| formula | case | functional | remark | result |
|---|---|---|---|---|
| an isolated pair of neutral Ne and Ir atoms | lowest electronic state found, spin-unrestricted | scalar-relativistic r2SCAN | - | total spin squared ⟨S²⟩ at an interatomic distance of 2 Å 3.76; total spin squared ⟨S²⟩ at an interatomic distance of 2.2 Å 3.75; total spin squared ⟨S²⟩ at an interatomic distance of 2.4 Å 3.75; total spin squared ⟨S²⟩ at an interatomic distance of 2.6 Å 3.75; total spin squared ⟨S²⟩ at an interatomic distance of 2.8 Å 3.75 |
| surface reaction CF3CO_ads → CF2CO_ads + F_ads on single-crystal Ir(211) | - | RPBE//rev-vdW-DF2 | - | activation energy (Ea) relative to the adsorbed reactant state 1.28 eV |
| Al in place of one Ru atom in the top plane of the stepped Ru(10-15) surface | - | rev-vdW-DF2 | this method missed its lab check on pure metals | E_sub (Al replacing Ru, solid Al and Ru as references) -2.00 eV; segregation energy relative to the equivalent site 3.9 Å below the surface (negative if this site is favored) -1.29 eV |
| a-InGaZnO (In:Ga:Zn = 1:1:4) | In atom (bonded to 6 O; 3.52 Å from the defect) at an O vacancy holding one H (charge +1; as H on metal; the missing O was bonded to 1 In, 1 Ga and 1 Zn; nearest metals In at 1.8 Å, Zn at 2.5 Å, Ga at 2.6 Å, In at 3.2 Å and Zn at 3.4 Å) | HSE06 on r2SCAN geometries | such values missed their lab check, which had only other elements; a learned potential made the glass | nuclear quadrupole interaction constant C_Q(¹¹⁵In) -218 MHz |
| Si27C18O45H54 model of organosilicate glass (SiCOH) with a methyl-to-silicon ratio of 2:3 | reaction Si-O + HF → Si-F + H-O of one molecule with one Si-O bond, for one 1.64 Å Si–O bond selected for low transition-state energy, attacked Si coordinated by 3 O and 1 C, leaving O by 2 Si, Si–O–Si angle 127° | PBE0-D3(BJ) on r2SCAN+rVV10 geometries | the glass is a bond-switching model | calculated HOMO–LUMO gap at Γ of the initial molecule-free cell 7.88 eV; calculated HOMO–LUMO gap of the reactant-complex cell at Γ 7.84 eV; calculated zone-center band gap of the transition-state supercell 7.87 eV; calculated Eg(Γ) of the product cell 7.80 eV |
| R3m InGaZnO4 with 25% of the Zn atoms replaced by Zr (3.1×10²¹ cm⁻³) | Ga and Zn ordered into separate layers, periodic impurities in the neutral charge state, lattice vectors from r2SCAN before doping, SOC off | r²SCAN | not checked against measurements; the valence band edge is ill-defined | mean energy of the second-lowest Zr d level in the conduction band (above the valence band edge) 4.83 eV; bottom of the second-lowest Zr d level in the conduction band (above the valence band edge) 4.58 eV; top of the second-lowest Zr d level in the conduction band (above the valence band edge) 5.05 eV; filling of the second-lowest Zr d level in the conduction band 0.0 %; share on Zr of the second-lowest Zr d level in the conduction band 62 % |
| initially clean amorphous InGaZnO4 with 12.0 adsorbed H atoms per nm² | reaction H(g) → H(surface), 1.16 nm² supercell | RPBE//r2SCAN+rVV10 | not checked against measurements; a rebuilt layer, which a real surface needn't reach; one patch of a glass that a learned potential made | cumulative average reaction energy up to this coverage, starting from zero -2.58 eV |
| cleavage of hydrogen from surface-bound HCN, with CN and H both staying adsorbed, on θ-CuAl2(001) terminated by aluminum | - | rev-vdW-DF2 | this method missed its lab check; the surface itself rearranges | activation energy (Ea) relative to the adsorbed reactant state 0.99 eV; Ea,app (from the gas-phase reactant) -0.72 eV |
| M-phase (P21/c) ZrO2 (110) film with 7 layers of metal ions and vacuum on both sides | bare surfaces | one-shot HSE06 on r2SCAN+rVV10 orbitals and geometries | not checked against measurements; the k-mesh can miss a band edge | depth of the valence band maximum below the higher of the two surface vacuum levels 6.48 eV; ionization potential (IP) at the face with the lower vacuum level 6.41 eV; electron affinity Eea of the termination with the higher vacuum energy 1.51 eV; electron affinity (E_vac − EC), lower-E_vac surface 1.45 eV; calculated energy band gap (counting any surface states) 4.96 eV |
| the reaction HCHO* → HCO* + H* on Si-terminated hexagonal MoSi2(10-11) | - | harmonic transition-state theory on RPBE//rev-vdW-DF2 | - | log10(k1/s⁻¹), forward step, T = 200 °C 1.8; log10(k1/s⁻¹), forward step, T = 300 °C 3.7; log10(k1/s⁻¹), forward step, T = 400 °C 5.1; log10 of the site-normalized backward rate constant in s⁻¹ at unit coverages, 300 °C 7.2; log10 of the fraction of gas-phase collisions with the surface that lead to reaction at 300 °C -2.5 |
| intermediate in the gas-phase ligand-exchange reaction WOF4 + AlH3 → WH(O)F3 + AlH2F | singlet, both breaking and forming bonds present | PBE0-D3(BJ)//ωB97X-D3(BJ) (ωB97X-V for some structures) | not checked against measurements | enthalpy relative to the separated reactants at 298 K -123.7 kJ mol⁻¹ |
| HF-induced splitting of Si(OSiH3)(OH)2-OSiH3 (SiO2 model cluster) at its Si–O bond under aqueous conditions | 6 additional explicit water molecules, 1 M etchant, associative mechanism | LC-ωPBE-D3(BJ)/SMD//B3LYP-D4 | this method missed its lab check; the change with temperature is unreliable | base-10 logarithm of the per-bond Eyring rate in s⁻¹ at 80 °C and an etchant concentration of 1 mol L⁻¹ 1.3 |